DFT results

- AsFeOsSb3 in Pm, under uniaxial strain of -1.5% in the [010] direction: SevenNet-l3i5 (machine-learned potential) E_strain 1.190 meV per atom, σ_uniaxial (tensile > 0) -1.339 GPa
- Ti3Al5 in Pmmm, +3% biaxial strain in the (001) plane: MACE-MPA-0 (machine-learned potential) E_strain 15.14 meV per atom, average of the two in-plane principal stresses (tension taken as positive) 4.658 GPa
- BrClO5Pb3W in Cmcm, (010) in-plane biaxial strain of -3%: r2SCAN meta-GGA (remark: doubtful) E_strain 10.74 meV per atom
- ZB gallium monoarsenide, (001) in-plane biaxial strain of +1.5%, no out-of-plane cell relaxation: GFN1-xTB (tight binding) E_strain 4.126 meV per atom, average of the two in-plane principal stresses (tension taken as positive) 1.758 GPa
- WSSe in P-3m1, +3% biaxial strain in the (0001) plane: GFN1-xTB (tight binding) E_strain 20.76 meV per atom, average of the two in-plane principal stresses (tension taken as positive) 5.903 GPa
- cubic LaAlO3 in Pm-3m, +1.6% uniaxial strain along [111]: DFT (PBE) E_strain 3.025 meV per atom, σ_uniaxial (tensile > 0) 5.462 GPa
- CsBSe3 in P21/c, -3% uniaxial strain along [010], other dimensions held: DFT (PBEsol) E_strain 2.296 meV per atom, σ_uniaxial (tensile > 0) -0.867 GPa
- tin silicide SnSi3 in P-4m2, +1.8% [100]/[001] shear strain: DFT (PBEsol) E_strain 1.327 meV per atom, τ_shear 1.016 GPa
- hafnium zirconium titanium oxide HfZr2TiO8 in I-42m, (110) in-plane biaxial strain of -1%: MACE-MPA-0 (machine-learned potential) E_strain 0.459 meV per atom, average of the two in-plane principal stresses (tension taken as positive) -0.739 GPa
- alpha-trisilicon tetranitride, +3% [1-100]/[0001] shear strain: DFT (PBE) E_strain 3.750 meV per atom, τ_shear 3.747 GPa
- hafnium tungsten carbide HfWC2 in R-3m, (11-20) in-plane biaxial strain of -1.2%: PET-MAD-S 1.6 (machine-learned potential) E_strain 5.012 meV per atom, average of the two in-plane principal stresses (tension taken as positive) -6.167 GPa
- InAl2N3 in Cm, +3% biaxial strain in the (010) plane: SevenNet-l3i5 (machine-learned potential) E_strain 22.06 meV per atom, average of the two in-plane principal stresses (tension taken as positive) 9.356 GPa
- cubic barium metatitanate, (110) in-plane biaxial strain of +2.4%: CHGNet 0.3.0 (machine-learned potential) E_strain 13.93 meV per atom, average of the two in-plane principal stresses (tension taken as positive) 6.887 GPa
- stannite copper manganese tin sulfide, (100) in-plane biaxial strain of -0.75%: PET-OMat-S (machine-learned potential) E_strain 0.457 meV per atom, average of the two in-plane principal stresses (tension taken as positive) -0.474 GPa
- niobium chromium aluminum carbide NbCrAlC in P-6m2, (11-20) in-plane biaxial strain of +1.6%: PET-OMAD-S (machine-learned potential) E_strain 6.537 meV per atom, average of the two in-plane principal stresses (tension taken as positive) 5.039 GPa
- BaClF in P4/nmm, (100) in-plane biaxial strain of -1.5%: PET-OMat-S (machine-learned potential) E_strain 2.600 meV per atom, average of the two in-plane principal stresses (tension taken as positive) -1.161 GPa